Calculated properties

The recoil ejection of W from the surface of initially bare W(110), then modified (added H: 3.5 per nm²) (kick along the outward normal to the W atom, which has 10 W-W and 1 W-H bonds to the surface and lies 1.06 Å below the highest atom, 0.85 nm² cell at 0 K) was studied in RPBE on r2SCAN geometries (remark: the same calculation in r2SCAN missed its lab check on differences between elements' cohesive energies; the free atom's calculated spin isn't the real one's), where its unrelaxed removal energy of neutral W (all atoms fixed) equals 9.42 eV.
The recoil ejection of InF from the surface of amorphous InGaZnO4 slab, bare before O was replaced by 2 F at 0.9 per nm² (kick along the outward normal to the group InF as a whole with ligands that it shared with its neighbours, which has 3 In-O and 1 F-Ga bonds to the surface and whose In lies 1.10 Å below the highest atom, 1.16 nm² cell at 0 K) was studied in r2SCAN+rVV10 on r2SCAN geometries (remark: not checked against measurements; a learned potential made the glass), where its energy cost of removing a neutral InF group with both fragment and surface held rigid equals 7.57 eV.
The recoil ejection of Ru from the surface of Ru(0001), with a quarter layer of O in hcp hollows (2×2) (kick along the outward normal to the Ru atom, which has 9 Ru-Ru bonds to the surface and lies 1.23 Å below the highest atom, 1.01 nm² cell at 0 K) was studied in RPBE on r2SCAN geometries (remark: the same calculation in r2SCAN missed its lab check on differences between elements' cohesive energies), where its unrelaxed removal energy of neutral Ru (all atoms fixed) equals 6.84 eV.
The recoil ejection of SiF from the surface of Si(110) with one Si-H bond per outermost atom, of which 9.6 per nm² are converted to Si-F (whole SiF group kicked along the outward surface normal, 3 Si–Si bonds to the surface, group's Si atom 1.34 Å below the topmost atom, 1.25 nm² cell, 0 K) was studied in HSE06 on r2SCAN geometries (remark: the same calculation in r2SCAN missed its lab check on differences between elements' cohesive energies), where its energy cost of removing a neutral SiF group with both fragment and surface held rigid equals 6.35 eV.
Within HSE06 on r2SCAN geometries, the recoil ejection of SiF2(OH) from the surface of amorphous SiO2 bearing OH, reconstructed and then loaded with 4.1 HF per square nanometre (T = 0 K, supercell area 1.45 nm², outward normal recoil of the whole SiF2(OH) species, with its Si atom 2.76 Å deeper than the topmost atom and 1 Si–O bond to the surface) (remark: not checked against measurements; a learned potential made the glass) is found to have an energy cost of removing a neutral SiF2(OH) group with both fragment and surface held rigid of 7.06 eV.
The recoil ejection of F from the surface of fluorinated bixbyite In2O3(111), with 3.4 bridging F per nm² (kick 50° from the outward normal at a random open azimuth to the F atom, which has 2 F-In bonds to the surface and is outermost, 1.78 nm² cell at 0 K) was studied in r2SCAN+rVV10 on r2SCAN geometries (remark: not checked against measurements), where its unrelaxed removal energy of neutral F (all atoms fixed) equals 5.24 eV.
Within PBEsol on r2SCAN geometries, the recoil ejection of Hf from the surface of reconstruction of clean monoclinic HfO2(001) in which 2 Cl were then put in place of O at 2.8 per nm² (outward normal recoil of Hf (4 Hf-O, 2 Hf-Cl surface bonds, depth 3.39 Å below the top atom), cell area 1.06 nm², 0 K) (remark: not checked against measurements) is found to have an unrelaxed removal energy of neutral Hf (all atoms fixed) of 23.73 eV.
Within PBEsol on r2SCAN geometries, the recoil ejection of Si from the surface of originally bare β-Si3N4(10-10) where 2 N were replaced by 3 O at 3.0 per nm² (outward normal recoil of Si (2 Si-N, 2 Si-O surface bonds, depth 0.88 Å below the top atom), cell area 1.32 nm², 0 K) (remark: not checked against measurements) is found to have an unrelaxed removal energy of neutral Si (all atoms fixed) of 17.46 eV.
Within PBEsol on r2SCAN geometries, the recoil ejection of F from the surface of initially clean MgO(100) in which O is replaced by 2 F, 0.7 per square nanometre (1.41 nm² slab at 0 K, F launched along the outward normal from 1.86 Å below the top atom, 5 bonds to substrate Mg) (remark: not checked against measurements) is found to have an unrelaxed removal energy of neutral F (all atoms fixed) of 7.53 eV.
The recoil ejection of MoH from the surface of initially bare Mo(110), then modified (added H: 4.8 per nm²) (kick along the outward normal to the group MoH as a whole with ligands that it shared with its neighbours, which has 10 Mo-Mo, 1 Mo-H and 2 H-Mo bonds to the surface and whose Mo lies 1.10 Å below the highest atom, 0.84 nm² cell at 0 K) was studied in r2SCAN (remark: this method missed its lab check on differences between elements' cohesive energies), where its energy cost of removing a neutral MoH group with both fragment and surface held rigid equals 8.61 eV.
Within HSE06 on r2SCAN geometries, the recoil ejection of Cl from the surface of initially clean asymmetric-dimer Ge(100)-p(2×2) with Cl added to a coverage of 12.5 × 10¹⁴ atoms/cm² (outermost Cl coordinated to 1 Ge of the surface, kicked straight out along the normal, lateral cell area 1.28 nm², 0 K) (remark: the same calculation in r2SCAN missed its lab check on differences between elements' cohesive energies) is found to have an unrelaxed removal energy of neutral Cl (all atoms fixed) of 3.54 eV.
The recoil ejection of Al from the surface of bare AlN(10-10) slab (kick 50° from the outward normal at a random open azimuth to the Al atom with 3 Al-N bonds to the surface, 0.21 Å below the highest atom, 0.93 nm² cell at 0 K) was studied in RPBE on r2SCAN geometries (remark: not checked against measurements), where its unrelaxed removal energy of neutral Al (all atoms fixed) equals 10.60 eV.
Within PBEsol on r2SCAN geometries, the recoil ejection of MoCl3 from the surface of Cl-dosed single-layer MoS2, 2.9 Cl per nm² (outward momentum normal to the surface imparted to the entire MoCl3 moiety, attached via 2 Mo–S bonds with its Mo lying 2.06 Å beneath the topmost atom, 1.40 nm² simulation cell, 0 K) (remark: not checked against measurements) is found to have an energy cost of removing a neutral MoCl3 group with both fragment and surface held rigid of 4.13 eV.
The recoil ejection of Au from the surface of bare Au(100) (kick along the outward normal to the Au atom, which has 8 Au-Au bonds to the surface and is outermost, 1.35 nm² cell at 0 K) was studied in PBEsol on r2SCAN geometries (remark: the same calculation in r2SCAN missed its lab check on differences between elements' cohesive energies), where its unrelaxed removal energy of neutral Au (all atoms fixed) equals 4.40 eV.
Within PBEsol on r2SCAN geometries, the recoil ejection of AlF from the surface of fluorinated α-Al2O3(0001), with 15.3 bridging F per nm², then modified (O replaced by 2 F: 4.4 per nm²) (outward kick normal to the surface on all of AlF including shared ligands, 5 Al-F and 1 F-Al bonds to the surface, Al 1.17 Å below the highest atom, A = 1.37 nm², T = 0 K) (remark: not checked against measurements) is found to have an energy cost of removing a neutral AlF group with both fragment and surface held rigid of 14.30 eV.
The recoil ejection of H from the surface of initially bare Cu(111), then modified (added H: 1.5 per nm²) (kick along the outward normal to the H atom, which has 3 H-Cu bonds to the surface and is outermost, 0.66 nm² cell at 0 K) was studied in RPBE on r2SCAN geometries (remark: the same calculation in r2SCAN missed its lab check on differences between elements' cohesive energies), where its unrelaxed removal energy of neutral H (all atoms fixed) equals 2.31 eV.
The recoil ejection of Ti from the surface of initially clean TiN(100) in which N is replaced by 2 O, 5.6 per square nanometre (kick along the outward normal to the Ti atom, which has 1 Ti-N and 4 Ti-O bonds to the surface and is outermost, 0.71 nm² cell at 0 K) was studied in r2SCAN (remark: not checked against measurements; the free atom's calculated spin isn't the real one's), where its unrelaxed removal energy of neutral Ti (all atoms fixed) equals 15.33 eV.
The recoil ejection of GeCl from the surface of Si0.5Ge0.5(100)-(2×1), with one H on each dimer atom, then modified (H replaced by Cl: 6.5 per nm²) (kick along the outward normal to the group GeCl as a whole, which has 3 Ge-Si bonds to the surface and whose Ge lies 2.09 Å below the highest atom, 1.22 nm² cell at 0 K) was studied in r2SCAN (remark: not checked against measurements), where its energy cost of removing a neutral GeCl group with both fragment and surface held rigid equals 5.43 eV.
The recoil ejection of Ga from the surface of reconstructed clean β-Ga2O3(010) (kick 25° from the outward normal at a random open azimuth to the Ga atom with 4 Ga-O bonds to the surface, 0.29 Å below the highest atom, 1.37 nm² cell at 0 K) was studied in RPBE on r2SCAN geometries (remark: not checked against measurements), where its unrelaxed removal energy of neutral Ga (all atoms fixed) equals 9.94 eV.
Within PBEsol on r2SCAN geometries, the recoil ejection of P from the surface of bare GaP(110) slab (1.25 nm² slab at 0 K, P launched along the outward normal from 2.13 Å below the top atom, 4 bonds to substrate Ga) (remark: not checked against measurements) is found to have an unrelaxed removal energy of neutral P (all atoms fixed) of 7.31 eV.
Within PBEsol on r2SCAN geometries, the recoil ejection of Cl from the surface of initially clean GaAs(110) surface with Cl added to a coverage of 1.5 × 10¹⁴ cm⁻² (outermost Cl coordinated to 1 Ga of the surface, kicked straight out along the normal, lateral cell area 1.35 nm², 0 K) (remark: not checked against measurements) is found to have an unrelaxed removal energy of neutral Cl (all atoms fixed) of 4.26 eV.
The recoil ejection of NH from the surface of F,H-passivated GaN(10-10) (1 F per outermost Ga, 1 H per outermost N) (outward momentum normal to the surface imparted to the entire NH moiety, attached via 3 N–Ga bonds with its N lying 1.60 Å beneath the topmost atom, 0.99 nm² simulation cell, 0 K) was studied in PBEsol on r2SCAN geometries (remark: not checked against measurements), where its energy cost of removing a neutral NH group with both fragment and surface held rigid equals 7.03 eV.